According to PBE0-D3(BJ) on r²SCAN+rVV10 geometries, the reaction Ti-O + HF → Ti-F + H-O of one molecule with one Ti-O bond in vitreous SrTiO3 (at one 1.84 Å bond picked for a low product, with the attacked Ti bonded to 5 O, and the leaving O to 1 Ti and 4 Sr at angles of 89°, 95°, 105° and 159° to the bond) (remark: the same calculation in r2SCAN+rVV10 missed its lab check on reaction energies; a learned potential made the glass; other bonds change too; the search is unsure in glasses with a metal; the molecule falls apart with no barrier; the attacked bond doesn't fully break) has a Δ_rE relative to the infinitely separated molecule and glass, negative if exoergic of -2.16 eV.
At the r²SCAN on HSE06 geometries level, Cl replacing C paired with Ti replacing Si in 4H-SiC (4H polytype, charge +1, spin 1, on the quasi-cubic site of C and the quasi-cubic site of Si, about Cs symmetry, nucleus: Cl with 3 Si at 2.24 to 2.57 Å and 1 Ti at 2.41 Å, part of the defect, 2.41 Å from the atom with the most spin) (remark: the ground state is unsure) shows a ³⁵Cl nuclear quadrupole coupling constant e²qQ/h of 15.2 MHz and a site spin magnetisation (Voronoi-cell integration) of 0.056 electrons.
According to HSE06 on r²SCAN geometries, an In atom (bonded to 6 O; 3.25 Å from the defect) at an O vacancy with one H 2.8 Å away (charge -1; as H on metal; the missing O was bonded to 3 In; the metals nearest to the vacant site are In at 1.6 Å, In at 1.8 Å, In at 2.3 Å, In at 3.2 Å and Ga at 3.6 Å) in amorphous In-Ga-Zn oxide (In:Ga:Zn = 3:1:1) (remark: such values missed their lab check, which had only other elements; a learned potential made the glass; it may ionize in a larger cell; metals trap two of the electrons, and in HSE06 such forms are almost never as stable as charge +1) has a nuclear quadrupole interaction constant C_Q(¹¹⁵In) of 195 MHz.
According to optB88-vdW//rev-vdW-DF2, Ta(CH3OH)(CH3O)4N adsorbed on N-terminated ε-TaN(10-11) (remark: the same calculation in rev-vdW-DF2 missed its lab check; some starts fell apart, so it may be short-lived) has a formation energy E_f with respect to solid tantalum and gaseous CH4, H2O, NH3 and H2 of -3.40 eV.
According to rev-vdW-DF2, Ir(acac)2 adsorbed on Ir(100) (acac: acetylacetonate) has a net Bader charge of the adsorbate of -0.91 e, an adsorption-induced work function change at a coverage of one adsorbate per 1.86 nm² of -0.92 eV and a top harmonic vibrational frequency of the adsorbed species of 3058 1/cm.
According to HSE06 on r²SCAN geometries, the metal with the most spin at an O vacancy (charge +1) in amorphous Ga2O3 (remark: not checked against measurements; a learned potential made the glass; this method's Ga and In couplings were 30 to 70% too small in two measured radicals; the isotropic part lacks core polarization; such forms are almost never the stable ones; some sites may ionize in a larger cell; some sites aren't minima in HSE06) has a mean signed A_iso of ⁶⁹Ga over 36 sites where that is Ga of 2703 MHz, a lowest isotropic hyperfine constant a_iso for ⁶⁹Ga of 36 sites where that is Ga of 991 MHz, a maximum ⁶⁹Ga A_iso over 36 sites where that is Ga of 5423 MHz, a 1σ scatter of the ⁶⁹Ga Fermi contact term A_iso across 36 sites where that is Ga of 1079 MHz and an isotropic ⁶⁹Ga hyperfine coupling (mean over the 9 sites where it's bonded to 4 O) of 1918 MHz.
At the r2SCAN level, the recoil ejection of SiF from the surface of β-Si3N4(0001) with 6.0 NH2 and 6.0 NH per nm², then modified (NH2 replaced by F: 0.7 per nm²) (COM kick to SiF along the outward normal, 3 Si-N bonds to slab, group's Si at depth 2.32 Å from topmost atom, A_cell = 1.50 nm², T = 0 K) (remark: not checked against measurements) shows a neutral SiF removal energy at frozen geometry of 13.16 eV.
According to PW6B95-D3(BJ)//ωB97X-D3(BJ), the post-reactive complex for WOF4 + SiH2I2 → WOF3I + SiH2FI (ligand exchange, gas phase) (calculated as a singlet) (remark: not checked against measurements) has an enthalpy at 298 K with respect to the infinitely separated reactants of -51.1 kJ mol⁻¹.
According to rev-vdW-DF2, an ordered monolayer of the amine C8H19N (R-NH2 → RNH2*, R = octyl) on clean RuAl(110) (3.99 molecules per square nanometre, with 1 in the computational cell) (remark: not checked against measurements; r2SCAN+rVV10's magnetism here may be an artefact) has a ΔE_rxn per molecule (vs uncoated surface + gas, negative if favourable) of -1.63 eV, an area-normalized reaction energy with respect to the uncoated substrate and the vapor (negative values favorable) of -6.5 eV/nm² and a work function Φ of the uncoated substrate of 4.96 eV.
According to r²SCAN+rVV10, the ligand transfer F* + BBr3 → Br* + BFBr2, which hands Br to a top Al atom (originally bonded to 6 F) on α-AlF3(01-12) at its sixfold-coordinated site (surface area of 1.92 nm² per cell) has a bromine-aluminum distance in the transition-state geometry, for the bond that forms of 3.45 Å, a boron-fluorine distance in the transition-state geometry, for the bond that forms of 1.32 Å, a B-Br separation at the saddle point (bond broken in the reaction) of 3.43 Å, a F-Al separation at the saddle point (bond broken in the reaction) of 2.69 Å and a minimum possible magnitude of the TS imaginary frequency of 24 1/cm.
According to r2SCAN, heavily magnesium-doped SiGe (F-43m, 1.5×10²¹ dopant atoms/cm³ on 6.25% of the silicon sites) (chemically ordered alloy, periodic neutral impurities, r2SCAN lattice of the undoped host) (remark: not checked against measurements) has a direction-averaged linear strain of the lattice at zero stress of 0.493 %, a lattice strain Δa/a_0 normalised by the number of dopant atoms per unit volume of 3.37 Å^3 and a computed band gap change due to dopant-induced lattice strain alone of 0.023 eV.
According to r2SCAN, Y_i in amorphous Zr2Al2O7 (charge q = +3, average of all cells) (remark: a learned potential made the glass) has an Y Bader charge, initial configuration of migration of 2.27 e, a net spin moment at the start of migration of 0.0 μB, a nearest-neighbor distance of Y in the initial state of migration of 2.17 Å and a distortion energy of the amorphous matrix in the initial state of migration of 6.17 eV.
According to ωB97M-V//r²SCAN+rVV10, the reaction O-Ni(iPr-amd)* + H2 → O-NiH* + HiPr-amd (co-reactant's ligand exchange; following O-H* + Ni(iPr-amd)2 → O-Ni(iPr-amd)* + HiPr-amd; the grafted Ni is bonded to one O and one OH of the surface; iPr-amd = N,N'-diisopropylacetamidinato) on α-cristobalite SiO2(101) terminated by 4.9 non-geminal single silanol groups per nm² (A = 1.63 nm² per surface cell) (remark: r2SCAN+rVV10 missed its lab check on barriers; a spin crossing wasn't calculated; the reference surface isn't in its lowest form; the reference surface relaxed to a lower form; the saddle may be that of another motion) has a saddle-point energy relative to the separated reactants of 0.71 eV, a reverse barrier from the adsorbed products of 1.13 eV and an energetic span of the reaction path, desorption included (largest rise from any state to a later one) of 1.65 eV.
According to PBEsol at r²SCAN's lattice, Hf replacing Ge paired with P replacing Ge in α-quartz GeO2 [P3121] (charge +1, C1 symmetry, local vibrational mode: the highest of 9, mainly a stretch of O-P) (remark: its lab check passed, but had no case like this) has a harmonic frequency of 1097 1/cm.
At the RPBE//rev-vdW-DF2 level, CHNH_ad on the NiAl(110) facet terminated by both Al and Ni and already bearing Al(CH3) at a surface density of 5.3 nm⁻² (in-plane cell area 0.94 nm²) (remark: the same calculation in rev-vdW-DF2 missed its lab check on clean surfaces) shows a formation energy w.r.t. CH4(g) + NH3(g) + H2(g) of 2.49 eV and a weakening of adsorption relative to the clean surface (positive if weaker) of 0.18 eV.
According to r²SCAN on r²SCAN+rVV10 geometries, an N atom (in H3N2; bonded to H and N, and to Sn of the surface; accepting 2 H bonds from O) of the adsorbed product of the step OH* + N2H4 → NHNH2* + H2O on SnO2(110) (rutile), hydroxylated, with 4.7 terminal OH/nm² and 4.7 bridging OH/nm² (adsorbate coverage of 0.78 per nm²) (remark: the product may have lower forms) has an atoms-in-molecules (AIM) charge on N in the ground state of -0.88 e, a Bader charge on core-ionised N, counting the hole's positive charge of -0.90 e and a change in adsorbate Bader electron population from the ground state to the core-hole state (overestimates electron transfer) of 0.37.
According to r2SCAN, an In atom (bonded to 5 O; 3.97 Å from the defect) at interstitial H (charge -1; as H on metal; nearest metals Zn at 1.6 Å, Zn at 1.7 Å, In at 3.0 Å, Zn at 3.0 Å and In at 3.1 Å) in indium zinc oxide (amorphous, 1 In per 3 Zn) (remark: such values missed their lab check, which had only other elements; a learned potential made the glass; the structure isn't a minimum in HSE06; usually not the lowest form at this charge) has a nuclear quadrupole interaction constant C_Q(¹¹⁵In) of 104 MHz and an electric field gradient asymmetry parameter of 0.72.
According to r²SCAN molecular dynamics, the recoil ejection of AlF from the surface of fluorinated α-Al2O3(0001) (5.1 terminal + 5.1 bridging F nm⁻²) (outward-normal kick to the whole AlF group incl. shared ligands, 5 Al-O and 2 F-Al bonds to the surface, Al 3.24 Å below the highest atom, 1.37 nm² cell, 0 K, one trajectory, 33.07 eV recoil, departing fragment = kicked atoms plus ligands that stayed on them, minus any that broke away) has a surface-ward force on the departing fragment at 37.67 fs of 5.92 eV/Å, a surface-ward force on the departing fragment at 44.59 fs of 6.23 eV/Å, a surface-ward force on the departing fragment at 53.11 fs of 5.66 eV/Å, a surface-ward force on the departing fragment at 64.49 fs of 4.59 eV/Å, a surface-ward force on the departing fragment at 78.71 fs of 2.88 eV/Å and a surface-ward force on the departing fragment at 97.52 fs of 1.65 eV/Å.
At the optB88-vdW//rev-vdW-DF2 level, CH2 adsorbed on Rh(111) precovered with 3.0 PF3 per nm² (1.01 nm² cell) (remark: the same calculation in rev-vdW-DF2 missed its lab check on clean surfaces) shows a formation energy w.r.t. CH4(g) + H2(g) of 0.77 eV and a weakening of adsorption relative to the clean surface (positive if weaker) of 0.02 eV.
At the PBEsol level, Hf0.5Zr0.5O2 (polar orthorhombic Pca2₁) doped with Gd on 12.5% of the cation sublattice and charge-balanced by vacancies on 3.12% of O sites ((111) film, biaxial strain ε = +2%, one Hf14Zr14Gd4O62 quasirandom cell, lowest-lying unconstrained +P to −P path found, 32 f.u.) (remark: not checked against measurements; the polar phase is strongly distorted) shows a switching barrier E_b of 48.1 meV per formula unit.
At the PBEsol ΔSCF on HSE06 geometries level, an O atom (bonded to 3 Al at 1.75 to 1.82 Å; 2.6 Å from the defect's centre; 3.3 Å into the amorphous Al2O3 from the interface at the N face (000-1) of GaN) at interstitial H (charge -1; 3.2 Å into the amorphous Al2O3 from the interface at the N face (000-1) of GaN) in a stack of Al2O3/GaN(0001) (remark: atoms' shifts narrowly missed their lab check; one small model of the interface; the glass has partly ordered; includes a wider rearrangement of the stack) shows an E_B − ⟨E_B⟩ for O 1s (average taken inside the amorphous Al2O3 without the defect) of -0.93 eV, an O 1s ΔBE (initial-state part, ref. mean BE inside a-Al2O3 without the defect) of -0.94 eV and a final-state relaxation component of the oxygen 1s photoemission shift from the average line inside the amorphous Al2O3 before the defect is introduced of 0.01 eV.
At the r²SCAN ΔSCF on r²SCAN+rVV10 geometries level, a surface Si atom (bonded to F and 3 Si, and to N of the adsorbate; 1.1 Å below the adsorbate-free surface's top heavy atom) beside intact adsorbed Sn(NMe2)4 on Si(100)-(2×1) with two F atoms per dimer, one at each end (adsorbate coverage of 0.85 per nm²) (remark: its lab check passed, but had no case like this; at best metastable, as a reacted form is lower) shows a BE(Si 2p3/2) relative to E_vac of the surface prior to adsorption (single-line experimental calibration) of 106.89 eV, a binding energy offset of the silicon 2p3/2 photoemission peak from the substrate's own peak of 1.35 eV, a Si 2p3/2 initial-state shift vs. the substrate line of 1.07 eV and a Si 2p3/2 XPS shift due to final-state effects, measured from the substrate's own peak of 0.28 eV.
At the PBE0-D3(BJ) on r²SCAN+rVV10 geometries level, the reaction Si-O + CH3OH → Si-OCH3 + H-O of one molecule with one Si-O bond in H-free a-SiO_xC_y with 9 at.% C (cell composition Si42C10O64) (single reaction site picked for a low TS: breaking bond 1.67 Å, first shell of attacked Si 4 O, first shell of leaving O 2 Si, angle at leaving atom 133°) (remark: the same calculation in r2SCAN+rVV10 missed its lab check on reaction energies; the glass is a bond-switching model) shows a Δ_rE relative to the infinitely separated molecule and glass, negative if exoergic of -1.82 eV.
According to LAK ΔSCF on r²SCAN geometries, a Zn atom (neighbours O at 1.90, 1.91, 1.98 and 2.06 Å; nearest metal Ga at 2.87 Å; 2.47 Å from the defect) at an O vacancy (charge +2; the missing O was bonded to 1 In and 3 Zn; nearest metals Zn at 2.0 Å, Zn at 2.0 Å, In at 2.4 Å, Zn at 2.5 Å and Zn at 2.9 Å) in a-In–Ga–Zn–O with cation ratio In:Ga:Zn = 1:3:6 (remark: not checked against measurements; a learned potential made the glass; without the cell's charged background, about 0.2 eV higher per unit of positive charge) has a Zn 2p XPS binding energy shift vs. the mean over Zn atoms in the defect-free film of 0.29 eV.